DFT results

Within RPBE ΔSCF on r²SCAN+rVV10 geometries, a surface Ru atom (bonded to 6 Al and 4 Ru, and to F of the adsorbate; level with the adsorbate-free surface's top heavy atom) beside intact adsorbed TiF4 on bare RuAl(110) surface (adsorbate coverage of 1.00 per nm²) (remark: its lab check passed, but had no case like this) is found to have a core-level Ru 3d5/2 binding-energy shift (relative to the substrate's own line) of 0.02 eV.